We ran DFT-LDA on trigonal SnTiSe4 in P3m1, No. 156 (-1% biaxial strain in the (0001) plane) and found that its energy relative to the unstrained cell is 2.075 meV/atom and its mean in-plane stress, positive in tension is -1.477 GPa.
We ran DFT (PBE) on monoclinic TaAlO4 in C2/m, No. 12 (+0.75% biaxial strain in the (001) plane) (remark: doubtful) and found that its mean electron effective mass is 1.32 m_e.
When trigonal InZnNiAs in P3m1, No. 156 (on the lattice of NiZnInSb) is calculated with DFT-LDA, the density of states within about 0.2 eV of the Fermi level is 0.480 states/eV per atom and the mean Fermi velocity is 6.040 10⁵ m/s.
We ran HSE06@PBE on orthorhombic ZrGeSiN4 in I212121, No. 24 and found that its theoretical smallest direct gap is 4.384 eV.
We ran DFT (PBE) on VTaSi2 in Cmmm (remark: doubtful) and found that its density of states within about 0.2 eV of the Fermi level is 0.593 states/eV per atom.
We ran PBE+U on orthorhombic Mn3Ba2LiO6 in Fmmm, No. 69 and found that its net magnetic moment is 0.83 μB/atom.
We ran DFT (PBE) on hexagonal NbN in P63mc, No. 186 and found that its density of states within about 0.2 eV of the Fermi level is 0.297 states/eV per atom, its mean Fermi velocity is 3.189 10⁵ m/s and its energy relative to the P63/mmc structure is 359.8 meV/atom.
We ran DFT (PBEsol) on InAl2AsBi2 in Cm and found that its formation energy is -0.03 eV/atom.
When L12 Rh3Hf is calculated with LAK, the density of states within about 0.2 eV of the Fermi level is 0.798 states/eV per atom and the mean Fermi velocity is 4.654 10⁵ m/s.
We ran DFT (PBEsol) on Pt2Pd2GeV in Pmmm and found that its theoretical band gap is 0.00 eV.
When trigonal Ca2NF in P-3m1, No. 164 is calculated with DFT-LDA, the mean electron effective mass is 0.36 m_e.
When one-dimensional long-period superstructure PdCu3 in P4/mmm is calculated with PET-MAD-S 1.6 (machine-learned potential), the formation energy is -0.10 eV/atom.